Calculated properties

With DFT (r2SCAN), we obtain for CdLi2SiS2Se2 in Pm a volume of 22.1 A^3/atom.
With EAM (force field), we obtain for Au3Mo in I4/mmm (remark: doubtful: it relaxed to a cell whose proportions differ from the given one's by over 8%; without LO-TO splitting) a highest optical phonon frequency at Γ of 144 cm-1.
Calculations on Nb4SiC3 MAX phase with TM (remark: doubtful: it includes the strain energy of another functional's geometry) yield a formation energy from the elements of -0.68 eV atom⁻¹.
With DFT-PBEsol, we obtain for La5As3 in P63/mcm (on the lattice of La5Sb3) a computed band gap of 0.00 eV.